First-principles data

| crystal | system | method | remark | result |
|---|---|---|---|---|
| RuCl4 + NH3 → RuH(NH2)Cl4 (gas phase, oxidative addition) | - | ωB97X-D3(BJ) | - | internuclear distance of the reacting N–H bond in the second reactant 1.01 Å; Mayer bond order in reactant 2 of the N–H bond involved in the reaction 1.00; Hirshfeld charge at the N center of the second reactant -0.33 e |
| diamond cubic Si | rhenium in an interstitial position, charge 0, spin 1/2, about D2 symmetry, nucleus: Si with 4 Si at 2.32 to 2.39 Å and 1 Re at 2.45 Å, 2.45 Å from the atom with the most spin, mean of 4 alike | HSE06 | sensitive to the k-mesh | atomic spin population (Voronoi partitioning) 0.082 electrons; integrated s spin density inside the atomic PAW sphere 0.002 electrons; p-orbital spin population in the atom's PAW sphere 0.028 electrons; atomic d spin population ρd (PAW sphere) 0.001 electrons |
| gas-phase dissociative electron attachment e⁻ + SnCl2(OtBu) → SnCl2⁻ + OtBu | - | PBE0-D3(BJ)//ωB97X-D3(BJ) | not checked against measurements | thermochemical reaction threshold ΔE(0 K) -0.24 eV |
| a-InGaO (In:Ga = 1:1) | Ga atom (bonded to 4 O; 3.69 Å from the defect) at an O vacancy (charge +2; the missing O was bonded to 4 In; nearest metals In at 2.1 Å, In at 2.2 Å, In at 2.5 Å, In at 2.7 Å and Ga at 3.7 Å) | r²SCAN | such values missed their lab check; a learned potential made the glass | ⁷¹Ga QCC (C_Q) 13.3 MHz; asymmetry ηQ of the quadrupole coupling tensor 0.67 |